DFT results

## HfTiO4 (space group Pmc21), Nb substituting for Ti, 1 in 4
PBEsol results
remark: doubtful: the moment doesn't fit the electron count, so bands are partly filled on this k-mesh
net spin moment of the cell: 0.555 μB
largest spin moment on one atom: 0.145 μB

## rock-salt NaCl (space group Fm-3m), S substituting for Cl, 1 in 16
r²SCAN results
net spin moment of the cell: 0.997 μB
largest spin moment on one atom: 0.502 μB

## SiGe (space group P1), neutral Ge vacancy (site 2 of 5), 30-atom cell
LAK results
remark: doubtful: a label or description may not fit the structure that was computed
net spin moment of the cell: 0.313 μB
largest spin moment on one atom: 0.239 μB

## Hf3Sn3N8 (space group R-3m), neutral missing Sn atom (6-fold site), 28-atom cell
PBE results
remark: doubtful: the moment doesn't fit the electron count, so bands are partly filled on this k-mesh
net spin moment of the cell: 3.71 μB
largest spin moment on one atom: 0.361 μB

## Sc2BiAlO6 (space group R3), neutral missing Sc atom (site 1 of 2), 40-atom cell
PBE results
net spin moment of the cell: 0.999 μB
largest spin moment on one atom: 0.061 μB

## B2PN (space group P-4m2), substitutional O on the N site, 1 in 8
PBE results
remark: doubtful
net spin moment of the cell: 0.106 μB
largest spin moment on one atom: 0.014 μB

## WMo3Se6Te2 (space group P3m1), substitutional Br on the Te site (site 1 of 2), 1 in 6
PBEsol results
remark: doubtful
net spin moment of the cell: 0.116 μB
largest spin moment on one atom: 0.026 μB

## Mg3P2 (space group P-3m1), neutral Mg vacancy (6-fold site), 30-atom cell
MS2 results
remark: doubtful: the moment doesn't fit the electron count, so bands are partly filled on this k-mesh
net spin moment of the cell: 0.956 μB
largest spin moment on one atom: 0.045 μB

## corundum-type Ga2O3, neutral missing Ga atom, 40-atom cell
r²SCAN results
net spin moment of the cell: 3 μB
largest spin moment on one atom: 0.487 μB

## rhombohedral perovskite LaAlO3, substitutional N on the O site, 16.7% N
PBE results
net spin moment of the cell: 1 μB
largest spin moment on one atom: 0.259 μB

## PbB2SiO6 (space group R-3), substitutional In on the Pb site, 1 in 4
PBE results
net spin moment of the cell: 0.998 μB
largest spin moment on one atom: 0.439 μB

## In4Al2As5Sb (space group Cm), neutral missing As atom (site 4 of 5), 36-atom cell
HSE06 results
remark: doubtful
net spin moment of the cell: 1 μB

## ilmenite-type MgTiO3, substitutional Nb on the Ti site, 12.5% Nb
r²SCAN results
net spin moment of the cell: 0.999 μB
largest spin moment on one atom: 0.137 μB

## GaAlN2 (space group Cm), neutral N vacancy (site 1 of 4), under -3.6% of biaxial strain in the (100) plane ({0001} on the underlying hexagonal axes), 32-atom cell
r2SCAN+D4 results
remark: doubtful: the moment doesn't fit the electron count, so bands are partly filled on this k-mesh
net spin moment of the cell: 0.875 μB
largest spin moment on one atom: 0.052 μB

## wurtzite AlAs, substitutional O on the As site, 1 in 24
PBEsol results
remark: doubtful
net spin moment of the cell: 0.498 μB
largest spin moment on one atom: 0.015 μB

## tetragonal SrHfO3 (space group I4/mcm), Sc substituting for Hf, 1 in 8
PBE results
remark: doubtful: the moment doesn't fit the electron count, so bands are partly filled on this k-mesh
net spin moment of the cell: 0.763 μB
largest spin moment on one atom: 0.062 μB